Simulation summary

La₂Ni₄GaSi₃(112) surface (space group P4̄m2) by RPBE → H adsorption energy (RPBE) -0.40 eV, E_ads of CO (RPBE) -1.48 eV, energy of adsorption of H minus that of CO using the Hammer–Hansen–Nørskov revised PBE (RPBE) functional 1.08 eV
SnP2O6 (space group Pbca) by G0W0 from r2SCAN (with r2SCAN's spin-orbit coupling added) → theoretical minimum direct band gap (G0W0+SOC) 6.40 eV, theoretical minimum direct gap minus fundamental gap from G0W0 with spin-orbit coupling 0.00 eV
Sc₂CuSb₄ (space group P4̄m2) by r²SCAN → surface energy γ of the lowest-energy face in its most stable termination 0.48 J/m², electron work function for the energetically most favorable surface orientation and termination 4.96 eV
Y₅Sb₄Se(105) surface (space group Immm) by RPBE → DFT-RPBE adsorption energy E_ad of molecularly adsorbed N₂ -0.20 eV